DFT results

* Na2PbO2 [C2/c]: r²SCAN calculated minimum vertical band gap 2.405 eV
* orthorhombic O4 Si1 Sn1 [Cmmm], under biaxial strain of -3% in the (001) plane, other dimensions fixed: LDA (VWN) calculated minimum vertical band gap 2.874 eV
* Mo2Re2S5Se3 [Pm]: LDA mean density of states in a window of roughly ±0.4 eV centred on EF 0.423 states/eV per atom
* orthorhombic Al1 B3 P2 Sb2 [Amm2]: PET-MAD-S 1.6 (machine-learned potential) formation enthalpy 0.11 eV atom⁻¹
* tetragonal rutile SnO2, +0.8% uniaxial deformation along [001]: MACE-MPA-0 (machine-learned potential) (remark: without LO-TO splitting) highest-frequency Γ mode without LO–TO splitting 705 cm-1 [measured: unstrained SnO2 (rutile, P42/mnm): highest zone-centre phonon = 777 cm⁻¹ (single crystal, B2g mode)]
* rhombohedral Cd1 O2 Zn1 [R3m]: PET-OMat-S (machine-learned potential) minimum optical phonon frequency ω_min at the Γ point (imaginary modes negative) 66.04 cm-1
* CaTiO3 [P4mm]: PBE minimum optical phonon frequency ω_min at the Γ point (imaginary modes negative) 139.5 cm-1, average high-frequency dielectric constant 4.816, long-wavelength index of refraction (isotropic average) 2.195, signed birefringence (nε − nω) -0.162 [measured: CaTiO3 (Pnma): electronic permittivity = 6 (300 K); CaTiO3 (perovskite, Pnma): refractive index = 2.34 (natural mineral); CaTiO3 (perovskite, orthorhombic, Pnma): size of the birefringence = 0.002 (single crystal, at 589 nm)]
* monoclinic C4 Nb2 Ta1 Ti1 [P2/m]: PBE mean density of states in a window of roughly ±0.2 eV centred on EF 0.349 states/eV per atom
* orthorhombic Co2 Mg1 O4 [Pmmn], -1.2% equibiaxial strain in (100): r²SCAN (remark: doubtful) directional harmonic mean hole mass ⟨1/mh*⟩⁻¹ 3.237 m0
* tetragonal Ni1 O2 Rb2 [I4/mmm]: PBEsol formation enthalpy -1.14 eV atom⁻¹
* hexagonal Mo1 N6 W5 [P-6m2]: PBE mean density of states in a window of roughly ±0.4 eV centred on EF 0.536 states/eV per atom
* Ta3VN4O4 [Cm], +3% uniaxial strain along [010]: r²SCAN mean atomic volume 13.2 Å³ per atom
* trigonal C2 Hf1 Sn1 [P3m1]: PET-OMat-S (machine-learned potential) formation enthalpy 0.18 eV atom⁻¹
* trigonal Mo1 Re1 S3 Se1 [P3m1], -1.5% equibiaxial strain in (0001): PBE+D3(BJ) mean atomic volume 17.2 Å³ per atom
* monoclinic C3 Ge1 Pb4 [Cm]: SevenNet-0 (machine-learned potential) bulk modulus B0 42 GPa
* monoclinic Mg1 O3 Zn2 [Cm], under biaxial strain of +1.5% in the (001) plane, other dimensions fixed: rigid-ion Morse (force field) E(ε) − E(0) 4.727 meV per atom, average in-plane stress (tensile positive) 4.184 GPa
* B2 CoGa [Pm-3m], -4.5% equibiaxial strain in (001): PET-MAD-S 1.6 (machine-learned potential) E(ε) − E(0) 23.70 meV per atom, average in-plane stress (tensile positive) -6.174 GPa
* Ta5NbN6 [R3], at 12 GPa: PBEsol volume change -4.331 %
* trigonal N3 Ti2 Zr1 [P-3m1], +1.5% uniaxial deformation along [0001]: rev-vdW-DF2 mean density of states in a window of roughly ±0.2 eV centred on EF 0.375 states/eV per atom, E(ε) − E(0) 2.451 meV per atom, stress along the uniaxial loading direction (positive for tension) 5.105 GPa
* tetragonal Ag1 Ga1 Y2 [P4/mmm], pressure: 6 GPa: PBEsol unit-cell parameter a 3.402 angstrom, unit-cell edge length c 7.234 angstrom, mass density 7.049 g/cm3, average nearest-neighbour interatomic distance 3.000 angstrom
* Mg7ZnSe6Te2 [Amm2]: PET-OMat-S (machine-learned potential) mean atomic volume 28.2 Å³ per atom
* HfSSe, sheet: HSE06@PBE EA 4.59 eV
* IrCo2Ni [R-3m]: r2SCAN+rVV10 (remark: not the ground state; doubtful: it includes the strain energy of another functional's geometry) formation enthalpy 0.09 eV atom⁻¹
* rhombohedral Ge1 Ru4 Si3 [R3]: PBEsol mass density 8.823 g/cm3, average nearest-neighbour interatomic distance 2.396 angstrom, unit-cell parameter a 6.658 angstrom, unit-cell edge length c 8.254 angstrom, ⟨dNN⟩ (Ru site, 13-fold coordination) 2.704 angstrom